Calculated properties

Formula & Symmetry & System & Functional & Remark & Result \\
\hline
zinc(II) oxide & P63mc, #186 & I2-type BSF on (0001), hole concentration 2×10²⁰ cm⁻³ & r²SCAN & - & expansion normal to the fault 0.022 Å \\
reaction chd* → cyclo[CH2CHCHCHCHCH]* + H* on Ru(0001) precovered with 9.8 O per nm² & - & 1.02 nm² cell, chd: 1,3-cyclohexadiene & r²SCAN+rVV10//rev-vdW-DF2 & the same calculation in rev-vdW-DF2 missed its lab check on clean surfaces' barriers; the layer rearranges into a higher form than its reference, and a lower one may exist & activation barrier from the adsorbed reactant 0.18 eV \\
clean distorted cubic TaN(100) surface with an adsorbed Pt_4 cluster & - & best structure from the search, no reaction with the substrate & r²SCAN+rVV10 & this method missed its lab check; rests on an intact structure that is metastable against reacting with the surface; the program warned about an electronic state; the slab's magnetism may be an artefact; a soft, vacancy-free slab, unlike the real crystal & binding energy per atom against isolated adatoms (positive if bound) 0.61 eV; energy to detach one atom as an isolated adatom 0.79 eV \\
benzaldehyde adsorbed on Si0.5Ge0.5(100)-(2×1), with one H on each dimer atom & - & coverage 0.82 × 10¹⁴ cm⁻², molecular state & r²SCAN+rVV10 & one random arrangement of the alloy; at best metastable, as a reacted form is lower in r2SCAN+rVV10 & net Bader charge on the adsorbate -0.03 e; vacuum level shift on adsorption -0.83 eV \\
BaRh2Si2 & P21/c & r2SCAN structure, axes b < c < a & HSE06 & - & product ρλ of resistivity and mean free path (constant mean free path, from the conductivity's mean over directions) 36.2 ×10⁻¹⁶ Ω m² \\
monoclinic (P21/c) Hf0.5Zr0.5O2 with Sm on 12.5% of the cation sites and compensating vacancies on 3.12% of the O sites & - & stress-free, one quasi-random Hf14Zr14Sm4O62 cell & r²SCAN & not checked against measurements & shortest edge of the pseudocubic cell 5.191 Å; middle edge of the pseudocubic cell 5.243 Å; longest edge of the pseudocubic cell 5.348 Å \\
the gas-phase dissociative electron attachment e⁻ + In(CH2tBu)Cl2 → InCl2⁻ + CH2tBu & - & - & PBE0-D3(BJ)//ωB97X-D3(BJ) & not checked against measurements & thermochemical threshold energy at 0 K -0.67 eV \\
one Al atom on a free-standing pristine HfSe2 monolayer with the octahedral 1T structure & - & relaxed adsorption geometry & r²SCAN+rVV10 & the spin state depends on the k-mesh & Hirshfeld moment of Al 0.00 μB; net spin moment 1 μB \\
thermal ALD of Rh on Rh(111) from Rh(acac)(cod), then O3 & - & doses: 10 Pa for 2 s then 100 Pa for 10 s, with 5 s purges, acac: acetylacetonate, cod: 1,5-cyclooctadiene & a mean-field microkinetic model on optB88-vdW//rev-vdW-DF2 (worse than guessing on published processes) & this model missed its lab check; depends on steps whose barriers are unknown; the model has no sink for the precursor's carbon, so any that stays limits growth; no growth of Rh, with solid RhO2 favoured; that may be false, as this functional puts deposition too far uphill & net Rh growth per cycle (100 °C) 0.00 atoms/nm²; net Rh growth per cycle (200 °C) 0.00 atoms/nm² \\
gas-phase reaction Mo(N(CH3)2)4 → Mo(N(CH3)2)3(CH3N) + CH3 & - & - & a collision-limit estimate on r²SCAN-D4//PBE0-D3(BJ) with Lindemann falloff & not checked against measurements & log10 of an upper bound on the rate constant in s⁻¹ (300 °C, in 100 Pa of N2) 6.6 \\
NH2⁻ + MoO fragmentation channel in DEA to gaseous MoO(NH2) & - & - & B2GP-PLYP-D3(BJ)//ωB97X-D3(BJ) & not checked against measurements & thermochemical threshold energy at 0 K 3.43 eV \\
Ir(111), with a quarter layer of O in fcc hollows (2×2) & - & O atom (bonded to N) of intact adsorbed NO, coverage 0.98 per nm² & RPBE ΔSCF on r²SCAN+rVV10 geometries & not checked against measurements & core-level O 1s binding-energy shift (relative to O bonded to 2 H in gaseous H2O, after adding the adsorbate-free surface's work function) -1.69 eV \\
gas-phase dissociative electron attachment e⁻ + GaMe2(dmae) → GaMe(dmae) + CH3⁻ & - & dmae: 2-dimethylaminoethoxo & PBE0-D3(BJ)//ωB97X-D3(BJ) & not checked against measurements & thermochemical threshold energy at 0 K 3.26 eV \\
reaction H2* → 2 H* on Si-terminated CoSi2(111) precovered with 8.1 Cl per nm² & - & slab cell with a surface area of 1.12 nm² & harmonic transition-state theory on r²SCAN+rVV10//rev-vdW-DF2 & the same calculation in rev-vdW-DF2 missed its lab check on clean surfaces' barriers; the surface itself rearranges; DFT didn't follow the whole path & log10 of the forward rate constant in s⁻¹ (200 °C) -0.9; log10 of the forward rate constant in s⁻¹ (300 °C) 1.1; log10 of the forward rate constant in s⁻¹ (400 °C) 2.4; log10 of the backward rate constant in s⁻¹ (300 °C, per site at unit coverages) -1.6; log10 of the reaction probability per collision from the gas (300 °C, if the layer doesn't block it) -10.7 \\
bixbyite indium sesquioxide & Ia-3, #206 & Fe atom occupying an In lattice site, S6-symmetric In site, charge +2, 3 unpaired electrons & HSE06 & - & on-site force constant of Fe (softest direction) 16.9 eV/Å²; on-site force constant of Fe (intermediate direction) 21.2 eV/Å²; on-site force constant of Fe (stiffest direction) 21.2 eV/Å² \\
polar o-ZrO2 co-doped with cation-site Ta (6.25%) and anion-site N (3.12%) & - & cell and ions relaxed to zero stress, single Zr30Ta2O62N2 SQS cell & r²SCAN+rVV10 & not checked against measurements & lattice constant a 5.266 Å; lattice constant b 5.050 Å; lattice constant c 5.079 Å \\
gaseous RuO2F⁻ & - & singlet, anion of: fluorodioxoruthenium & PBE0-D3(BJ)//ωB97X-D3(BJ) & - & electronic energy of the triplet relative to the singlet 0.13 eV \\
4H-SiC & P63mc & Be on Si's site, in its lowest form at each charge & r²SCAN & not checked against measurements & lowest principal value of the elastic dipole (positive if it expands the crystal) (charge -2, Fermi level at the valence band top) -3.6 eV; middle principal value of the elastic dipole (positive if it expands the crystal) (charge -2, Fermi level at the valence band top) -3.6 eV; highest principal value of the elastic dipole (positive if it expands the crystal) (charge -2, Fermi level at the valence band top) 4.6 eV \\
adsorbed HF on clean GaN(10-10) & - & coverage 1.01 per nm², reacted: split into F (on Ga) and H (on N), 1 F-H bond opened & ωB97M-V//r²SCAN+rVV10 & not checked against measurements & reactive adsorption energy from the gas (negative if exothermic) -2.80 eV \\
gas-phase abstraction Ru(C2H5)Cp(CO)2 + OH → Ru(C2H4)Cp(CO)2 + H2O & - & - & ωB97M-V//ωB97X-D3(BJ) & this method missed its lab check on transition metals' reaction enthalpies & reaction enthalpy at 298 K -106.8 kJ/mol; Gibbs energy of reaction at 100 °C and 1 bar -113.5 kJ/mol; Gibbs energy of reaction at 200 °C and 1 bar -115.4 kJ/mol; Gibbs energy of reaction at 300 °C and 1 bar -117.6 kJ/mol; Gibbs energy of reaction at 400 °C and 1 bar -119.7 kJ/mol \\
O substituting for N in a stack of orthorhombic Hf0.5Zr0.5O2 sandwiched between TiN(111) electrodes & - & 3.5 angstrom beneath interface no. 1 within the electrode, bonding partners 6 Ti, 6.3×10¹³ per square centimetre & r²SCAN & one site in one model; not checked against measurements & formation energy at the electrode's Fermi level (against O2 molecules and N2 molecules) -1.79 eV \\
gaseous Al(OSi(CH3)(OSiH3)2)(CH3CH(CH3)O)(CH3) & - & - & ωB97X-D3(BJ) & - & dipole moment 2.47 D \\
P63mc ZnO containing 2.6×10²¹ cm⁻³ of Ti_Zn substitutional defects (6.25% of Zn sites) & - & periodic charge-neutral doping, pristine r2SCAN lattice constants, SOC not included & HSE06 on r²SCAN geometries & not checked against measurements; one dopant per cell can't show mixed charge states & number of free electrons per dopant 1 \\
a regular Si-O bond near the interface of amorphous SiO2 on amorphous InGaZnO4 (model 2) & - & 2.1 Å into the amorphous SiO2 from interface 1, total charge 0, reaction: Si-O + HCl → Si-Cl + H-O & HSE06 & one path at one site in one model; may include a change elsewhere in the stack; not checked against measurements & forward barrier 1.53 eV; reverse barrier 0.37 eV; reaction energy (final less initial state) 1.15 eV \\